DFT results

CaNiIrGa2 (I-4m2) by r2SCAN → plasma frequency 4.53 eV, Fermi velocity vF (rms) 5.70 ×10⁵ m/s, bulk resistivity × electron mean free path 13.9 ×10⁻¹⁶ Ω m², lowest free-carrier plasma energy 4.29 eV, maximum plasma frequency 4.98 eV, resistivity scaling figure of merit ρλ for the best axis 12.2 ×10⁻¹⁶ Ω m²
orthorhombic Ti₆CrFe₅ (Immm) by r2SCAN → plasma frequency 3.92 eV, Fermi velocity vF (rms) 3.74 ×10⁵ m/s, bulk resistivity × electron mean free path 13.0 ×10⁻¹⁶ Ω m², lowest free-carrier plasma energy 3.76 eV, maximum plasma frequency 4.08 eV, resistivity scaling figure of merit ρλ for the best axis 11.6 ×10⁻¹⁶ Ω m²